According to r²SCAN+rVV10, a stack of two oppositely oriented HfSe₂ monolayers halfway between the AbC AcB and AbC BaC arrangements (atomic planes listed from the bottom, A/B/C for anions and a/b/c for cations) (remark: not checked against measurements) has an energy relative to AbC AcB stacking of 12.94 meV per unit cell and an interlayer spacing between the facing atomic planes of 3.286 Å.
According to optB86b-vdW, an antiparallel bilayer of PtSe2 midway between AbC AcB and AbC BaC stacking (sites lettered from the bottom, anions in capitals) (remark: not checked against measurements; sensitive to the choice of valence shells) has an energy relative to AbC AcB stacking of 30.19 meV per unit cell and an interlayer spacing between the facing atomic planes of 2.965 Å.
At the rev-vdW-DF2 level, an antiparallel bilayer of SnSe2 in AbC CbA stacking (at +2% biaxial strain, sites lettered from the bottom, anions in capitals) (remark: not checked against measurements; sensitive to the choice of valence shells) shows an energy relative to AbC AcB stacking of 125.40 meV per unit cell and an interlayer spacing between the facing atomic planes of 3.824 Å.